Computed values

Calculations on P4/mmm FePt(001) on P-3m1 Sm2O2Se(01-11) with r2SCAN+rVV10 with HSE06 band edges (remark: this method failed a lab check: a barrier's change between two metals on one substrate; 4f levels left out) yield a Schottky barrier to the conduction band of 0.817 eV and a Schottky barrier to the valence band of 2.15 eV.

With r2SCAN with HSE06 band edges, we obtain for HfSi2 on AlGaSb2(001) (remark: this method failed a lab check: a barrier's change between two contacts on one III–V crystal; this method failed a lab check: a barrier's change between two nitrides or other such compounds on Si or Ge) a Schottky barrier to the conduction band of 0.796 eV and a Schottky barrier to the valence band of 0.0515 eV.

Calculations on Pb(110)/BiTaO4(010) with r2SCAN+rVV10 with HSE06 band edges (remark: this method failed a lab check: a barrier's change between two metals on one substrate) yield a Schottky barrier to the conduction band of 1.11 eV and a Schottky barrier to the valence band of 3.10 eV.

With r2SCAN+rVV10 with HSE06 band edges, we obtain for TiN(100)/CdSnAs2(100) (remark: this method failed a lab check: a barrier's change between two metals on one substrate) a Schottky barrier to the conduction band of -0.134 eV and a Schottky barrier to the valence band of 0.325 eV.

Calculations on TiRe(100)/BaMg2As2(10-11), lattice match 2 with r2SCAN+rVV10 with HSE06 band edges (remark: this method failed a lab check: a barrier's change between two metals on one substrate) yield a Schottky barrier to the conduction band of 0.336 eV and a Schottky barrier to the valence band of 1.24 eV.

With r2SCAN+rVV10 with HSE06 band edges, we obtain for Ag(100)/AgInSe2(110) (remark: this method failed a lab check: a barrier's change between two metals on one substrate) a Schottky barrier to the conduction band of -0.195 eV and a Schottky barrier to the valence band of 1.08 eV.

With r2SCAN+rVV10 with HSE06 band edges, we obtain for C2/m TiO(001) on Pcca BiGaO3(001) (remark: this method failed a lab check: a barrier's change between two metals on one substrate) a Schottky barrier to the conduction band of -0.0742 eV and a Schottky barrier to the valence band of 3.02 eV.

With r2SCAN+rVV10 with HSE06 band edges, we obtain for C2/c Cu6Sn5(001) on I4/mmm Ca2ZnN2(001) (remark: this method failed a lab check: a barrier's change between two metals on one substrate) a Schottky barrier to the conduction band of 0.654 eV and a Schottky barrier to the valence band of 0.945 eV.

With r2SCAN+rVV10 with HSE06 band edges, we obtain for Pt(100)/triclinic HfZrO4(101) [baddeleyite (-101)] (remark: this method failed a lab check: a barrier's change between two metals on one substrate) a Schottky barrier to the conduction band of 2.71 eV and a Schottky barrier to the valence band of 2.66 eV.

Calculations on I4/mmm SrGa4(103) on I-42m Ag2ZnSnS4(103) with r2SCAN+rVV10 with HSE06 band edges (remark: this method failed a lab check: a barrier's change between two metals on one substrate) yield a Schottky barrier to the conduction band of -0.0519 eV and a Schottky barrier to the valence band of 1.38 eV.

With r2SCAN+rVV10 with HSE06 band edges, we obtain for Ir(111) on BaO-ended BaZrO3(001) (cubic perovskite structure) a Schottky barrier to the conduction band of 2.44 eV.

Calculations on Fm-3m Ni(111) on R-3m Ca2PI(0001) with r2SCAN+rVV10 with HSE06 band edges (remark: this method failed a lab check: a barrier's change between two metals on one substrate) yield a Schottky barrier to the conduction band of 1.19 eV and a Schottky barrier to the valence band of 1.14 eV.

With r2SCAN+rVV10 with HSE06 band edges, we obtain for PtGe2(010)/NiO(100) (remark: this method failed a lab check: a barrier's change between two metals on one substrate) a Schottky barrier to the conduction band of 1.95 eV and a Schottky barrier to the valence band of 2.68 eV.

Calculations on a Ta0.9La0.1O2.4 gate dielectric on GaN with r2SCAN with hybrid band edges (remark: a learned potential made the glass; this method failed a lab check: barrier for electrons) yield a conduction-band offset ΔEc (barrier for electrons) of 1.29 eV.

Calculations on the MgF2(110)/Ag(001) interface with r2SCAN+rVV10 with HSE06 band edges yield a Schottky barrier to the conduction band of 2.63 eV.

With r2SCAN+rVV10 with HSE06 band edges, we obtain for Fm-3m Pd(100) on Fd-3m ZnAl2S4(100) (remark: this method failed a lab check: a barrier's change between two metals on one substrate) a Schottky barrier to the conduction band of 1.35 eV and a Schottky barrier to the valence band of 2.06 eV.